Simulation summary

O-deficient, Sc-doped monoclinic ZrO2 (P21/c), 12.5% of cation sites holding Sc and 3.12% of O sites empty for charge neutrality, ε_xx = ε_yy = +2% referred to the polar phase's (111) plane, this phase's own lowest-energy orientation, one SQS realization, Zr28Sc4O62 | HSE06 on r2SCAN+rVV10 geometries (remark: not checked against measurements) | computed band gap E_g (counting any defect levels): 5.08 eV
reaction RuF5(g) + SiHCl3(g) → Ru(SiCl3)F4(g) + HF(g) | transition-state theory with Eckart tunneling on ωB97M-V//ωB97X-D3(BJ) (remark: not checked against measurements; a far lower saddle may exist) | log10 of the per-collision reaction probability at 100 °C in the high-pressure limit: -15.0 | log10 of the per-collision reaction probability at 200 °C in the high-pressure limit: -13.1 | log10 of the per-collision reaction probability at 300 °C in the high-pressure limit: -11.8 | log10 of the per-collision reaction probability at 400 °C in the high-pressure limit: -10.8
cubic yttria, N–Si defect pair (NO–SiY), charge -2, on the Y site with 6 O at 2.25 to 2.33 Å, atom: N with 1 Si at 1.72 Å and 3 Y at 2.33 to 2.40 Å, part of the defect | PBEsol ΔSCF on r2SCAN geometries (remark: such values missed their lab check) | N 1s core-level shift with respect to N_O in the -1 charge state: 0.49 eV
H loss from SiHCl3* to give SiCl3* and H* on the Si-terminated (110) facet of Mo3Si already carrying 8.9 C adatoms per nm², A = 1.35 nm² | optB88-vdW//rev-vdW-DF2 (remark: the same calculation in rev-vdW-DF2 missed its lab check on clean surfaces' barriers; the surface itself rearranges; may include a further rebuilding of the surface; any barrier to entering the layer is left out) | saddle-point energy with respect to the gaseous reactant: 0.04 eV
elementary step Al(CH3)2Cl* → Al(CH3)Cl* + CH3* on RhAl(110) (Al/Rh termination) precovered with 11.9 F per nm², A = 1.01 nm² | harmonic transition-state theory on optB88-vdW//rev-vdW-DF2 (remark: the same calculation in rev-vdW-DF2 missed its lab check on clean surfaces' barriers; the layer has a lower arrangement that the search missed; the saddle has no imaginary mode on a rigid slab; the surface itself rearranges; the layer rearranges into a higher form than its reference, and a lower one may exist; may include a further rebuilding of the surface; any barrier to entering the layer is left out; may be too fast, as any rise to the separated fragments isn't counted) | log10 of the unblocked reaction probability per gas-surface encounter at 300 °C (no blocking by the layer): 0.0
a-SiO2 terminated by OH at an areal density of 4.1 nm⁻², band of the O-H stretch of weakly hydrogen-bonded OH bonded to Si (2 modes per cell) at the reacting site before the step O-H* + O-HfBr3* → (O)2HfBr2* + HBr (earlier: HfBr4 binds at O-H and loses Br as HBr), simulation cell of 1.5 nm² | GGA-PBEsol (remark: one small patch, and a learned potential made the glass) | mean length of the bonds involved in the stretch: 0.982 Å
amorphous In-Ga-O with In:Ga = 1:5, Ga atom (bonded to 5 O; 3.94 Å from the defect) at an O vacancy holding two H (charge 0; as two H on metals; the missing O was bonded to 3 Ga; nearest metals Ga at 1.9 Å, Ga at 2.0 Å, Ga at 2.1 Å, Ga at 3.7 Å and Ga at 3.9 Å) | HSE06 on r2SCAN geometries (remark: such values missed their lab check; a learned potential made the glass) | ⁷¹Ga quadrupole coupling C_Q (eQV_zz/h): -15.0 MHz
amorphous multicomponent oxide with In, Ga and Zn cations in a mole ratio of 2:3:1, O atom (neighbours Ga at 1.91 Å (which has 4 O), Ga at 2.12 Å (4 O), In at 2.15 Å (5 O), In at 2.57 Å (6 O); 2.4 Å from the defect) at an O vacancy (charge 0; the missing O was bonded to 2 In and 2 Ga; nearest metals In at 1.9 Å, Ga at 1.9 Å, Ga at 2.4 Å, In at 2.4 Å and In at 3.6 Å), 1 eV smearing, energy calibration from the experimental ZnO peak position | r2SCAN with half a core hole (remark: not checked against measurements; a learned potential made the glass) | σ_peak (O K-edge absorption, 1st of 3 peaks): 1.09 Mb | oxygen K-edge photoabsorption cross section at peak 2 of 3: 1.05 Mb | maximum cross-section of the 3rd of 3 peaks in the O K-edge absorption spectrum: 0.93 Mb
cyclo[CH2CH2CH2CH2CH](ads) → cyclo[CH2CH2CH2CHCH](ads) + H(ads) over Si-terminated Mo5Si3 (110) | rev-vdW-DF2 | TS C···H distance (bond cleavage): 1.57 Å | imaginary frequency of the transition state (magnitude, rigid slab): 845 cm-1 | net Bader charge of the adsorbate at the transition state: -0.88 e | ZPE(TS) − ZPE(reactant state): -0.17 eV
reaction Ir(MeCp)(cod)* → Ir(cyclo[CCH2CH2CHCHCH2CH2CH])(MeCp)* + H* on Ir(111) precovered with 5.0 O per nm², 1.61 nm² cell, cod: 1,5-cyclooctadiene | harmonic transition-state theory on rev-vdW-DF2 (remark: this method missed its lab check on clean surfaces' barriers; an adsorbate's ring lies on the surface, and has nearly left its metal) | log10 of the backward rate constant in site⁻¹ s⁻¹ at 300 °C and unit coverages: -7.2
surface obtained by adding 7.2 N atoms per nm² to bare Mo(110), recoil ejection of MoN from the surface, MoN incl. shared ligands, outward surface-normal kick, 10 Mo-Mo, 1 Mo-N, 2 N-Mo surface bonds, Mo 1.01 Å below the top atom, 0.84 nm² cell, 0 K | r2SCAN molecular dynamics (remark: not checked against measurements) | estimated outward kinetic energy of the ejected Mo atom after a recoil of 16.71 eV: 2.35 eV
crystalline InP (F-43m) containing 6.25 Ca_In impurities per hundred In sites (1.2×10²¹ cm⁻³), periodically repeated neutral impurity, at the pure host's r2SCAN+rVV10 lattice constants, SOC not included | LAK on r2SCAN geometries (remark: the same calculation in HSE06 missed its lab check) | computed ΔE_g (undoped host, same hole density, jellium background): 0.018 eV | optical band gap widening (undoped host, same hole concentration, jellium background): 0.477 eV | hole optical effective mass (undoped host, same hole concentration, jellium background): 0.581 m_0 | unscreened ħω_p (undoped host, same hole concentration in jellium): 1.71 eV
pre-reactive complex for the protonolysis reaction IrCl(CO)3 + H2O2 → Ir(OOH)(CO)3 + HCl in the gas phase, spin-zero state | r2SCAN-D4//ωB97X-D3(BJ) (remark: not checked against measurements) | 298 K enthalpy referenced to the isolated reactants: -23.8 kJ/mol
bare rutile GeO2(110), ordered monolayer of the amine C4H11N (R-NH2 → RNH2*, R = butyl), 3.74 molecules per nm², 2 per cell | optB88-vdW on rev-vdW-DF2 geometries (remark: not checked against measurements; sensitive to the slab's thickness) | reaction energy per molecule relative to the uncoated surface and gas-phase molecules (negative = favorable): -1.98 eV
beta-silicon nitride, Si-site Tc (TcSi), total magnetization (μB): 1 for q = 0, 0 for q = -1 | HSE (remark: such values missed their lab check) | lattice relaxation energy in charge state 0, starting from the relaxed structure of charge state -1: 0.66 eV | Huang–Rhys factor in charge state 0, starting from the geometry of charge state -1: 12 | effective phonon frequency ħΩ for charge state 0 in the 0/-1 configuration coordinate diagram: 44 meV | lattice relaxation energy in charge state -1, starting from the relaxed structure of charge state 0: 0.68 eV | Huang–Rhys factor in charge state -1, starting from the geometry of charge state 0: 12 | effective phonon frequency ħΩ for charge state -1 in the 0/-1 configuration coordinate diagram: 45 meV
Si(100)-(2×1), with one H on each dimer atom, reaction Si-H* + BMe3 → Si-BMe2* + CH4 (ligand exchange on a hydrogen-ended surface), 1.18 nm² cell | RPBE//r2SCAN+rVV10 (remark: not checked against measurements) | adsorption energy prior to reaction (negative values indicate binding): 0.21 eV | energy of the separated products relative to the separated reactants: 0.07 eV | E(adsorbed products before desorption) − E(separated reactants): 0.22 eV | desorption energy of the gas-phase product: -0.15 eV
amorphous Ga-Zn-O with Ga:Zn = 1:1, O atom (neighbours Ga at 1.88 Å (which has 4 O), Ga at 1.91 Å (4 O), Zn at 1.91 Å (3 O); 2.35 Å from the defect) at an O vacancy (charge +2; the missing O was bonded to 1 Ga and 3 Zn; nearest metals Ga at 2.1 Å, Zn at 2.2 Å, Zn at 2.3 Å, Zn at 2.4 Å and Zn at 3.7 Å) | LAK on r2SCAN geometries (remark: such values missed their lab check; a learned potential made the glass) | ¹⁷O quadrupole coupling C_Q (eQV_zz/h): 6.10 MHz | quadrupole asymmetry parameter η: 0.74
bare In0.5Ga0.5As (110) substrate, C atom (bonded to 3 H and Si; one of 3 alike) of intact adsorbed SiMe3(NMe2), adsorbate coverage of 0.69 per nm² | HSE06 ΔSCF on r2SCAN+rVV10 geometries (remark: its lab check passed, but had no case like this; the alloy is an ordered stand-in) | C 1s core ionization energy (relative to the vacuum level of the surface with no adsorbate, calibrated using one experimental peak): 289.48 eV
monoclinic hafnia, Rh at an interstitial site (Rh_{i}), lowest-energy structure taken separately for each charge | r²SCAN (remark: not checked against measurements) | trap level E_t − E_v (1+/2+): 1.53 eV | ∂(ε(+2/+1) − E_VBM)/∂P: 10 meV/GPa | d[E_C − ε(+2/+1)]/dP: -5 meV/GPa
amorphous In-Ga-O with In:Ga = 2:1, O atom (of a hydroxyl; neighbours In at 2.09 Å (which has 5 O), In at 2.14 Å (6 O), In at 2.55 Å (6 O); H at 0.992 Å; 0.99 Å from the defect) at interstitial H (charge +1; as a hydroxyl; nearest metals In at 2.5 Å, In at 2.5 Å, In at 2.8 Å, In at 3.0 Å and In at 3.1 Å), 1 eV smearing, energy calibration from the experimental ZnO peak position | r2SCAN with a full core hole (remark: such values missed their lab check; a learned potential made the glass) | O K-edge XANES onset energy at σ = 0.25 Mb: 533.39 eV | intensity-weighted mean energy of the O K-edge absorption (528–548 eV): 539.31 eV | 1st peak energy in O K-XANES (of 3 peaks): 534.8 eV | energy position of oxygen K-edge XANES peak 2 of 3: 537.5 eV | position of the 3rd of 3 oxygen K-edge X-ray absorption peaks: 539.9 eV
wurtzite aluminum nitride, Mg at an interstitial site (Mg_{i}), neutral charge state, defect density 1×10²⁰ cm⁻³ | PBEsol (partly with r2SCAN force constants) + T-matrix and Boltzmann transport (remark: the same calculation in r2SCAN missed its lab check) | average rate of phonon scattering by defects at 2 THz from bond-stiffness changes alone: 1.8 ns⁻¹ | average rate of phonon scattering by defects at 3 THz from bond-stiffness changes alone: 13 ns⁻¹ | average rate of phonon scattering by defects at 4 THz from bond-stiffness changes alone: 130 ns⁻¹ | average rate of phonon scattering by defects at 6 THz from bond-stiffness changes alone: 200 ns⁻¹ | average rate of phonon scattering by defects at 8 THz from bond-stiffness changes alone: 240 ns⁻¹ | average rate of phonon scattering by defects at 12 THz from bond-stiffness changes alone: 260 ns⁻¹
elementary step Si3H8* → SiH3SiH2SiH2* + H* on CoSi(100) (Co/Si termination, CO precoverage 3.4 nm⁻²), A = 1.17 nm² | r2SCAN+rVV10//rev-vdW-DF2 (remark: the same calculation in rev-vdW-DF2 missed its lab check on clean surfaces' barriers; it may split as it lands; the slab's lower magnetic state isn't used) | activation energy from the adsorbed reactant: 0.21 eV
BAs (boron arsenide) in F-43m, no. 216, Zn solute atom at an B lattice site, coherent TB on (111),, rotational twin, defect charge q = -1 | r2SCAN (VASP) (remark: not checked against measurements; uncertain by about 0.005 eV from the potential step across the fault) | dopant segregation energy at the site closest to the fault plane, taken from the side of the polar fault with the lower dopant energy, negative values meaning segregation is favored: -0.092 eV
reaction Ni(iPr-amd)2(g) + 2 SiH3CH3(g) → NiSi2(s) + 7 C2H2(g) + 4 HCN(g) + 14 H2(g), iPr-amd: N,N'-diisopropylacetamidinate | rev-vdW-DF2 (remark: this method missed its lab check, putting depositions too far uphill) | electronic energy change of the reaction, ΔE: 27.45 eV | Gibbs free energy of reaction at 200 °C and 1 bar partial pressure of each gas: 9.31 eV | Gibbs free energy of reaction at 300 °C and 1 bar partial pressure of each gas: 6.24 eV | Gibbs free energy of reaction at 400 °C and 1 bar partial pressure of each gas: 3.13 eV
a-InGaZnO4, O atom (bonded to 3 In and 1 Zn; 3.88 Å from the defect) at an O vacancy holding one H (charge -1; as H on metal; the missing O was bonded to 2 In and 2 Zn; nearest metals Zn at 1.8 Å, Zn at 2.0 Å, In at 2.1 Å, In at 2.6 Å and Zn at 3.8 Å) | LAK on r2SCAN geometries (remark: such values missed their lab check; a learned potential made the glass; it may ionize in a larger cell; metals trap two of the electrons, and in HSE06 such forms are almost never as stable as charge +1) | ¹⁷O quadrupole coupling C_Q (eQV_zz/h): -2.06 MHz
α-Al2O3 in R-3c, C on Al's site next to Hf on Al's site, charge +1, spin 1/2, about C3 symmetry, nucleus: Al with 6 O at 1.82 to 2.14 Å, 3.19 Å from the atom with the most spin, mean of 3 alike | PBEsol on HSE06 geometries (remark: this charge is never the stable one) | ²⁷Al C_Q: 5.05 MHz | Voronoi spin population of the atom: 0.007 electrons
clean anatase TiO2(101), intact adsorbed AlEt3, adsorbate coverage of 0.86 per nm² | r2SCAN on r2SCAN+rVV10 geometries (remark: at best metastable, as a reacted form is lower) | adsorbate-induced vacuum level shift relative to the adsorbate-free surface: -0.10 eV
gaseous SiH2(N(CH3)2)(OCH(CH3)2) | ωB97X-D3(BJ) | electric dipole moment: 1.91 D
fluorinated bixbyite In2O3(111), with 10.1 F per nm², etch step *InF3 + HF(g) → *InF3-F + H (on 1 O) (HF splitting its H-F bond), at a site with one In that starts bonded to O at 2.09, O at 2.17, O at 2.29, F at 2.11, F at 2.16 and F at 2.24 Å, 1.78 nm² cell | r2SCAN+rVV10 (remark: the surface has many forms, and lower ones may exist) | zero-point energy term ΔZPE in the reaction barrier from the adsorbed state: 0.00 eV | change in zero-point energy from the separated reactants to the transition state: 0.05 eV | ΔZPE_ads (before reaction): 0.05 eV
polar orthorhombic (Pca21) HfO2 with C on 3.12% of the anion sites and compensating vacancies on 3.12% of the O sites, stress-free, Hf32C2O60 cell | HSE (remark: not checked against measurements) | lattice parameter a: 5.238 Å | unit-cell edge b: 5.004 Å | lattice constant c: 5.094 Å
the reaction Al(CH3CH(CH2)CH3)3* + RuCl4* → Al(CH3CH(CH2)CH3)3Cl* + RuCl3* on Al/Ru-terminated RuAl(110) | harmonic transition-state theory on rev-vdW-DF2 (remark: this method missed its lab check on barriers; only an estimate, as no saddle converged; further bonds break past the saddle) | log10(k_f/s⁻¹) at 200 °C, per site at unit coverages: -4.5 | log10(k_f/s⁻¹) at 300 °C, per site at unit coverages: -1.4 | log10(k_f/s⁻¹) at 400 °C, per site at unit coverages: 0.8 | log10 of the backward rate constant in site⁻¹ s⁻¹ at 300 °C and unit coverages: 8.4
SiH2Cl2(a) → SiH2Cl(a) + Cl(a) on Si-terminated t-WSi2(112) predosed to a coverage of 18.5 W atoms/nm², A = 1.24 nm² | optB88-vdW//rev-vdW-DF2 (remark: the same calculation in rev-vdW-DF2 missed its lab check on clean surfaces' barriers; the surface itself rearranges; an adsorbed state may be short-lived; it may split as it lands; the layer is metastable; only an estimate, as no saddle converged; further bonds break past the saddle) | activation energy from the adsorbed reactant: 0.09 eV